Simulation summary

| compound | functional | remark | result |
|---|---|---|---|
| Cu(111) on top of AlN(11−20) (wurtzite structure) | r2SCAN+rVV10 | this method failed its lab check | work of separation 1.71 J/m²; work of adhesion (at most twice the metal's surface energy) 1.71 J/m²; contact angle 94 degrees |
| Pm-3m KZnF3(100) on R-3m Sr3V2O8(0001) | r2SCAN+rVV10 | - | work of separation 1.00 J/m²; shortest distance across 1.98 Å; interface dipole 2.07 eV |
| cubic Ir(100)/cubic LaMg2(100) | r2SCAN+rVV10 | - | work of separation 4.51 J/m²; shortest distance across 2.60 Å; contact potential 2.49 eV |
| orthorhombic Sr3As4(110)/cubic SrO(100) | r2SCAN+rVV10 | - | work of separation 0.43 J/m²; shortest distance across 2.29 Å; interface dipole 1.21 eV |
| cubic RuAl(100)/tetragonal ZnSiAs2(100) | r2SCAN+rVV10 | this method failed a lab check: work of separation | work of separation 4.05 J/m² |
| Nb(110) on Ta-ended Ta2B(001) (CuAl2 structure) | r2SCAN+rVV10 | - | work of separation 4.62 J/m²; work of adhesion (at most twice the metal's surface energy) 4.62 J/m²; contact angle 30 degrees; spacing 2.47 Å |
| orthorhombic RuB2(110)/tetragonal InGaSb2(100) [zincblende (110)] | r2SCAN+rVV10 | this method failed a lab check: work of separation | work of separation 1.52 J/m² |
| I41/amd HfSiO4(110) on P42/mnm FeF2(101) | r2SCAN+rVV10 | - | work of separation 1.40 J/m²; shortest distance across 1.94 Å; interface dipole 1.21 eV |
| P-3m1 NiTe2(0001) on Pnma NiGe(101) | r2SCAN+rVV10 | - | work of separation 1.59 J/m²; shortest distance across 2.50 Å; contact potential -0.02 eV |
| Pnma Co2Si(100) on Cmcm BaPd(010) | r2SCAN+rVV10 | - | work of separation 1.87 J/m²; shortest distance across 2.33 Å; contact potential 2.24 eV |
| Rh(111) on HfSiO4(101) (zircon structure) | r2SCAN+rVV10 | this method failed a lab check: a work of adhesion's change between two substrates | work of separation 1.39 J/m²; work of adhesion (at most twice the metal's surface energy) 1.39 J/m²; contact angle 119 degrees |
| α-V2C(110)/cubic Rb2PtCl6(110) | r2SCAN+rVV10 | this method failed a lab check: work of separation | work of separation 2.20 J/m² |